Computed values

bare θ-TaN(0001), ending in Ta, Cl atom (in ClMo; bonded to Mo, and to 3 Ta of the surface) of reacted MoO2Cl2 (split into ClMo (on Ta), 2 × O (on Ta) and Cl (on Ta)), surface coverage 1.12 nm⁻² by r2SCAN ΔSCF on r2SCAN+rVV10 geometries (remark: not checked against measurements; the surface is metastable, as it has a lower form; other products may be lower) => Cl 2p3/2 binding energy shift relative to Cl bonded to Mo in gas-phase MoO$_{2}$Cl$_{2}$ (work function of the adsorbate-free surface added) -0.83 eV, Cl 2p3/2 BE shift, initial-state part (adsorbate-free surface WF added, reference: Cl bonded to Mo in gas-phase MoO$_{2}$Cl$_{2}$) 1.90 eV, electronic relaxation part of the work-function-corrected chlorine 2p3/2 XPS shift vs. Cl attached to Mo in MoO$_{2}$Cl$_{2}$ vapour (Φ of the adsorbate-free surface added) -2.73 eV
gaseous phosphoryl chloride (POCl3), Cl atom (bonded to P; one of 3 alike), isolated gas-phase molecule by CCSD(T) with a fixed core hole on r2SCAN+rVV10 geometries => Cl 2p3/2 binding energy shift relative to Cl bonded to H in gas-phase HCl -0.07 eV
clean bixbyite In$_{2}$O$_{3}$(111) surface, Cl atom (bonded to 2 In of the surface) of reacted TiCl4 (split into Cl3Ti (on In and O) and Cl (on In)), surface coverage 0.56 nm⁻² by HSE06 ΔSCF on r2SCAN+rVV10 geometries (remark: not checked against measurements; other products may be lower) => Cl 2p3/2 binding energy shift relative to Cl bonded to Ti in gas-phase TiCl$_{4}$ -2.56 eV
a-SiO$_{2}$ (4.1 OH/nm²), Cl atom (bonded to Nb; Cl-Nb 2.26 Å) of intact adsorbed NbCl5, surface coverage 0.69 nm⁻² by PBEsol ΔSCF on r2SCAN+rVV10 geometries (remark: not checked against measurements; one small patch, and a learned potential made the glass; the surface is metastable, as it has a lower form) => Cl 2p3/2 core-level shift vs. the mean of the 5 Cl atoms bonded to Nb in gas-phase NbCl$_{5}$ -0.84 eV
am-Al$_{2}$O$_{3}$ with a surface F concentration of 7.2 at./nm², Cl atom (bonded to Cl) of intact adsorbed Cl2, surface coverage 0.90 nm⁻² by r2SCAN ΔSCF on r2SCAN+rVV10 geometries (remark: not checked against measurements; one small patch, and a learned potential made the glass; the surface is metastable, as it has a lower form; less sure, as electrons probably drifted into a level that the hole pulls down) => Cl 2p3/2 core-level shift (CLS) from Cl bonded to Cl in the free Cl$_{2}$ molecule -0.63 eV, final-state part of ΔBE(Cl 2p3/2) vs. Cl bonded to Cl in Cl$_{2}$(g) -1.46 eV
a-InGaZnO$_{4}$ (6.9 OH/nm²), Cl atom (bonded to Ga of the surface; accepting an H bond from O) of reacted TaCl5 (split into Cl4Ta (on In and O) and Cl (on Ga)), surface coverage 0.86 nm⁻² by HSE06 ΔSCF on r2SCAN+rVV10 geometries (remark: not checked against measurements; one small patch, and a learned potential made the glass; the surface is metastable, as it has a lower form; other products may be lower) => Cl 2p3/2 core-level shift vs. the mean of the 5 Cl atoms bonded to Ta in gas-phase TaCl$_{5}$ -3.12 eV
hydroxylated wurtzite ZnO(0001) surface with 5.6 OH per nm² in bridge sites, Cl atom (in Cl2HSi; bonded to Si; Cl-Si 2.11 Å) of reacted SiHCl3 (split into Cl2HSi (on O) and Cl (on Zn)), surface coverage 0.92 nm⁻² by HSE06 ΔSCF on r2SCAN+rVV10 geometries (remark: not checked against measurements; the slab has an unscreened polarization field; other products may be lower) => Cl 2p3/2 binding energy shift relative to Cl bonded to Si in gas-phase SiHCl$_{3}$ -3.25 eV
pristine Co(0001), Cl atom (bonded to 3 Co of the surface) of the adsorbed product of the step AlCl3 → AlCl2* + Cl*, surface coverage 1.19 nm⁻² by PBEsol ΔSCF on r2SCAN+rVV10 geometries (remark: not checked against measurements; the product may have lower forms) => Cl 2p3/2 binding energy shift relative to Cl bonded to Al in gas-phase AlCl$_{3}$ (work function of the adsorbate-free surface added) -2.63 eV
clean GaN(10-10) surface, Cl atom (bonded to Ga of the surface) of reacted Cl2 (split into Cl (on N) and Cl (on Ga)), surface coverage 1.01 nm⁻² by HSE06 ΔSCF on r2SCAN+rVV10 geometries (remark: not checked against measurements; other products may be lower) => Cl 2p3/2 core-level shift (CLS) from Cl bonded to Cl in the free Cl$_{2}$ molecule -4.54 eV
pristine Pt(111), Cl atom (in ClH2Si; bonded to Si, and to Pt of the surface) of the adsorbed product of the step SiH2Cl2 → SiH2Cl* + Cl*, surface coverage 0.94 nm⁻² by PBEsol ΔSCF on r2SCAN+rVV10 geometries (remark: not checked against measurements; the program warned about the relaxation's electronic state; the product may have lower forms) => Cl 2p3/2 binding energy shift relative to Cl bonded to Si in gas-phase SiH$_{2}$Cl$_{2}$ (work function of the adsorbate-free surface added) -1.95 eV
hydrogen-passivated Si(100)-2×1 surface with a single H on every dimer atom, Cl atom (bonded to Ta; Cl-Ta 2.25 Å) of intact adsorbed TaCl5, surface coverage 0.85 nm⁻² by HSE06 ΔSCF on r2SCAN+rVV10 geometries (remark: not checked against measurements) => Cl 2p3/2 core-level shift vs. the mean of the 5 Cl atoms bonded to Ta in gas-phase TaCl$_{5}$ -1.38 eV
gaseous silicon tetrachloride (SiCl4), Cl atom (bonded to Si; one of 4 alike), isolated gas-phase molecule by CCSD(T) with a fixed core hole on r2SCAN+rVV10 geometries => Cl 2p3/2 binding energy shift relative to Cl bonded to H in gas-phase HCl -0.59 eV
fluorinated m-HfO$_{2}$(001) with 7.6 bridging F/nm², Cl atom (in Cl3Si; bonded to Si, and to Hf of the surface) of reacted SiCl4 (split into Cl3Si (on Hf and O) and Cl (on Hf)), surface coverage 0.95 nm⁻² by HSE06 ΔSCF on r2SCAN+rVV10 geometries (remark: not checked against measurements; one of several forms of this termination; the surface is metastable, as it has a lower form; other products may be lower) => Cl 2p3/2 binding energy shift relative to Cl bonded to Si in gas-phase SiCl$_{4}$ -0.86 eV
pristine W(110), Cl atom (bonded to 3 W of the surface; one of 2 alike) of reacted WCl6 (split into Cl4W (on W) and 2 × Cl (on W)), surface coverage 0.88 nm⁻² by r2SCAN ΔSCF on r2SCAN+rVV10 geometries (remark: not checked against measurements; other products may be lower) => Cl 2p3/2 binding energy shift relative to Cl bonded to W in gas-phase WCl$_{6}$ (work function of the adsorbate-free surface added) -1.24 eV, Cl 2p3/2 BE shift, initial-state part (adsorbate-free surface WF added, reference: Cl bonded to W in gas-phase WCl$_{6}$) 0.98 eV, electronic relaxation part of the work-function-corrected chlorine 2p3/2 XPS shift vs. Cl attached to W in WCl$_{6}$ vapour (Φ of the adsorbate-free surface added) -2.22 eV
bare Rh(111), Cl atom (bonded to W, and to 2 Rh of the surface; Cl-W 2.59 Å, Cl-surface Rh 2.49 to 2.52 Å) of intact adsorbed WOCl4, coverage 1.01 per nm² by r2SCAN ΔSCF on r2SCAN+rVV10 geometries (remark: not checked against measurements; partly dissociated, with a bond stretched by over 18%; at best metastable, as a reacted form is lower) => Cl 2p3/2 binding energy shift relative to Cl bonded to W in gas-phase WOCl$_{4}$ (work function of the adsorbate-free surface added) -2.13 eV, Cl 2p3/2 BE shift, initial-state part (adsorbate-free surface WF added, reference: Cl bonded to W in gas-phase WOCl$_{4}$) 0.63 eV, electronic relaxation part of the work-function-corrected chlorine 2p3/2 XPS shift vs. Cl attached to W in WOCl$_{4}$ vapour (Φ of the adsorbate-free surface added) -2.76 eV
bare Ge(100) p(2×2) surface with tilted dimers, Cl atom (in Cl3Zr; bonded to Zr; one of 2 alike) of the adsorbed product of the step ZrCl4 → ZrCl3* + Cl*, surface coverage 0.78 nm⁻² by r2SCAN ΔSCF on r2SCAN+rVV10 geometries (remark: not checked against measurements; the product may have lower forms) => Cl 2p3/2 binding energy shift relative to Cl bonded to Zr in gas-phase ZrCl$_{4}$ -2.90 eV, initial-state contribution to the chlorine 2p3/2 chemical shift from chlorine bonded to zirconium in ZrCl$_{4}$ vapour -1.09 eV, screening contribution to the Cl 2p3/2 binding energy shift with respect to Cl bound to Zr in gaseous ZrCl$_{4}$ -1.81 eV
bare Ag(111), Cl atom (in Cl3Ti; bonded to Ti; one of 3 alike) of the adsorbed product of the step TiCl4 → TiCl3* + Cl*, coverage 0.87 per nm² by PBEsol ΔSCF on r2SCAN+rVV10 geometries (remark: not checked against measurements; the product may have lower forms) => Cl 2p3/2 binding energy shift relative to Cl bonded to Ti in gas-phase TiCl$_{4}$ (work function of the adsorbate-free surface added) -2.67 eV
pristine Al(111), Cl atom (bonded to Al of the surface) of reacted Si2Cl6 (split into Cl5Si2 (on Al) and Cl (on Al)), surface coverage 0.91 nm⁻² by RPBE ΔSCF on r2SCAN+rVV10 geometries (remark: not checked against measurements; other products may be lower) => Cl 2p3/2 binding energy shift relative to Cl bonded to Si in gas-phase Si$_{2}$Cl$_{6}$ (work function of the adsorbate-free surface added) -4.19 eV
AlN(0001) surface with three F atoms per four surface Al atoms, Cl atom (bonded to Si, and to Al of the surface; Cl-Si 2.09 Å, Cl-surface Al 2.38 Å) of intact adsorbed SiCl4, surface coverage 1.00 nm⁻² by r2SCAN ΔSCF on r2SCAN+rVV10 geometries (remark: not checked against measurements; the slab has an unscreened polarization field; at best metastable, as a reacted form is lower; a bond of the surface opens) => Cl 2p3/2 binding energy shift relative to Cl bonded to Si in gas-phase SiCl$_{4}$ 0.34 eV, initial-state contribution to the chlorine 2p3/2 chemical shift from chlorine bonded to silicon in SiCl$_{4}$ vapour 1.93 eV, screening contribution to the Cl 2p3/2 binding energy shift with respect to Cl bound to Si in gaseous SiCl$_{4}$ -1.59 eV
pristine Au(111), Cl atom (in Cl4Mo; bonded to Mo; Cl-Mo 2.25 Å) of the adsorbed product of the step MoCl5 → MoCl4* + Cl*, surface coverage 0.86 nm⁻² by RPBE ΔSCF on r2SCAN+rVV10 geometries (remark: not checked against measurements; the real surface's full reconstruction is left out; the product may have lower forms) => Cl 2p3/2 binding energy shift relative to Cl bonded to H in gas-phase HCl (work function of the adsorbate-free surface added) -4.64 eV
La$_{2}$O$_{3}$(0001) (hexagonal, hydroxylated, 10.0 OH/nm²), Cl atom (in AlCl2; bonded to Al; accepting an H bond from O; one of 2 alike) of the adsorbed product of the step O-H* + AlCl3 → O-AlCl2* + HCl, surface coverage 0.83 nm⁻² by HSE06 ΔSCF on r2SCAN+rVV10 geometries (remark: not checked against measurements; one of several forms of this termination; the surface is metastable, as it has a lower form; the product may have lower forms; a little less sure, as it converged slowly) => Cl 2p3/2 binding energy shift relative to Cl bonded to Al in gas-phase AlCl$_{3}$ -3.42 eV
bare (10-10) β-Si$_{3}$N$_{4}$, Cl atom (bonded to H, and to Si of the surface) of intact adsorbed HCl, surface coverage 0.76 nm⁻² by HSE06 ΔSCF on r2SCAN+rVV10 geometries (remark: not checked against measurements; at best metastable, as a reacted form is lower; less sure, as electrons probably drifted into a level that the hole pulls down) => Cl 2p3/2 binding energy shift relative to Cl bonded to H in gas-phase HCl 0.86 eV
clean GaAs(110) surface, Cl atom (bonded to Cl) of intact adsorbed Cl2, surface coverage 0.74 nm⁻² by HSE06 ΔSCF on r2SCAN+rVV10 geometries (remark: not checked against measurements; at best metastable, as a reacted form is lower; less sure, as electrons probably drifted into a level that the hole pulls down) => Cl 2p3/2 core-level shift (CLS) from Cl bonded to Cl in the free Cl$_{2}$ molecule -6.35 eV
bare Cu2O(111), Cl atom (bonded to Cu of the surface) of reacted SiCl4 (split into Cl3Si (on Cu and O) and Cl (on Cu)), coverage 0.81 per nm² by PBEsol ΔSCF on r2SCAN+rVV10 geometries (remark: not checked against measurements; another termination may be more stable; the surface is metastable, as it has a lower form; includes a rearrangement of the slab; other products may be lower) => Cl 2p3/2 binding energy shift relative to Cl bonded to Si in gas-phase SiCl$_{4}$ -3.52 eV